DFT results

bare Mo(110) surface, MoOCl4 adsorbed on a full inhibitor layer of acetylacetone (enol) (bound by Hacac → C5H7O2* + ½ H2; 3.3 per nm²), A = 1.54 nm², P = 10 Pa
functional: transition-state theory on r²SCAN+rVV10
remark: not checked against measurements; each molecule is taken to wait as the bound ion; the adsorbed precursor is ionized, so this holds only at about one per cell; with estimated vibrations
log10 of the equilibrium fractional coverage by the intact molecule, ignoring reactions (400 °C): 0.0

an isolated pair of neutral Mo and Ba atoms, lowest electronic state found, the interaction energy over the bare nuclei's repulsion
functional: scalar-relativistic r²SCAN
remark: not checked against measurements
screening function (0.8 Å apart): 0.0153
screening function (0.9 Å apart): 0.0110
screening function (1 Å apart): 0.00795
screening function (1.1 Å apart): 0.00571
screening function (1.2 Å apart): 0.00412
screening function (1.3 Å apart): 0.00293

am-SiO2 with 4.1 F per nm² of surface, ligand transfer F* + Hacac → acac* + HF, which hands acac to a top Si atom (originally bonded to 3 O and 1 F), 1.45 nm^2 surface supercell
functional: transition-state theory on ωB97M-V//r²SCAN+rVV10
remark: r2SCAN+rVV10 missed its lab check on barriers; a higher saddle may lie on the way; one patch of a glass that a learned potential made
log10 of the rate of crossing the barrier in s⁻¹ (from the gas at 1 Torr, per free site, 150 °C): -5.2
log10 of the rate of crossing the barrier in s⁻¹ (from the gas at 1 Torr, per free site, 250 °C): -4.3
log10 of the rate of crossing the barrier in s⁻¹ (from the gas at 1 Torr, per free site, 350 °C): -3.7
log10 of the rate constant of crossing the barrier in s⁻¹ (from the adsorbed state, 150 °C): -0.6
log10 of the rate constant of crossing the barrier in s⁻¹ (from the adsorbed state, 250 °C): 1.7
log10 of the rate constant of crossing the barrier in s⁻¹ (from the adsorbed state, 350 °C): 3.2

reaction Ru(Me-amd)2(CO)2* + O* → Ru(CH3NC(CH3)NCH2)(Me-amd)(CO)2* + OH* on Ru(10-15), Me-amd: N,N'-dimethylacetamidinate
functional: harmonic transition-state theory on rev-vdW-DF2
remark: this method missed its lab check on barriers
log10 of the forward rate constant in s⁻¹ (200 °C, per site at unit coverages): -6.1
log10 of the forward rate constant in s⁻¹ (300 °C, per site at unit coverages): -2.7
log10 of the forward rate constant in s⁻¹ (400 °C, per site at unit coverages): -0.3
log10 of the backward rate constant in s⁻¹ (300 °C, per site at unit coverages): -3.5